Simulation summary

Calculations on LaScIn₆ (No. 123) ((001) plane strained biaxially by +3.6%, remaining dimensions unchanged) with SevenNet-l3i5 (machine-learned potential) yield a ΔE vs. the undeformed cell of 20.10 meV atom⁻¹ and an average in-plane normal stress (+ tensile, − compressive) of 3.197 GPa.